Calculated properties

formula & space group & theory & refractive index in the long-wavelength limit & clamped-ion dielectric permittivity ε(∞) & n at 589 nm & zero-frequency electronic birefringence Δn(0) & birefringence at 589 nm & Abbe coefficient \\
\hline
C16H20CoMo6N6O22 & P-1 & r2SCAN+rVV10 shifted to the HSE06 gap & 1.98 & 3.92 & 2.04 & 0.273 & 0.317 & 19 \\
Rb2SrP4O12 & I-4 & r2SCAN shifted to the HSE06 gap & 1.55 & 2.39 & 1.56 & 0.012 & 0.012 & 83 \\